alpha-quartz SiO2 (space group P3221), bromine on the oxygen site, charge +1, atom: Si with 3 O at 1.58 to 1.59 Å and 1 Br at 2.30 Å, 2.3 Å from the defect by DFT-r2SCAN => ground-state Bader charge of Si 3.14 e, Si Bader charge variation ΔQ with respect to the perfect lattice -0.09 e